Simulation summary

| Formula | Symmetry | Case | Theory | Remark | Result |
|---|---|---|---|---|---|
| tetragonal AsCdPd$_{5}$ | P4/mmm | Zn$_{\mathrm{Pd}}$ center (12-fold site), 5% Zn doping | r²SCAN | - | electronic DOS in a window of about ±0.4 eV centered on the Fermi energy 0.277 states/eV per atom |
| delta3-molybdenum mononitride | - | B$_{\mathrm{N}}$ center (site 2 of 2), 4.17% B doping | GGA-PBEsol | - | electronic DOS in a window of about ±0.4 eV centered on the Fermi energy 0.433 states/eV per atom |
| trigonal C$_{3}$Si$_{2}$Ta | P3m1 | Al$_{\mathrm{Ta}}$ center, 1 in every 4 substituted | GGA-PBEsol | doubtful: the average over energy may be far from the value at the Fermi level itself, and can even change the other way | electronic DOS in a window of about ±0.4 eV centered on the Fermi energy 0.187 states/eV per atom |
| cubic BiRh$_{2}$ | Fm-3m | Pb$_{\mathrm{Bi}}$ center, 1 in every 8 substituted | DFT-LDA | - | electronic DOS in a window of about ±0.4 eV centered on the Fermi energy 0.634 states/eV per atom |
| cubic Ir$_{2}$W | Fd-3m | - | vdW-DF-cx | - | electronic DOS in a window of about ±0.4 eV centered on the Fermi energy 1.137 states/eV per atom |
| tetragonal Co$_{3}$Fe$_{2}$Ni$_{3}$ | P-4m2 | - | GGA-PBEsol | - | electronic DOS in a window of about ±0.4 eV centered on the Fermi energy 0.847 states/eV per atom; electron spin polarization in an energy window around E$_{F}$ -50.45 %; largest atomic spin magnetic moment 2.723 Bohr magnetons |
| trigonal CN$_{2}$Nb$_{6}$ | P-3m1 | neutral C$_{\mathrm{i}}$ center, calculated in a cell of 36 atoms | GGA-PBEsol | - | electronic DOS in a window of about ±0.4 eV centered on the Fermi energy 0.420 states/eV per atom |
| monoclinic MoSeTe | Pm | - | DFT-LDA | - | electronic DOS in a window of about ±0.4 eV centered on the Fermi energy 0.329 states/eV per atom |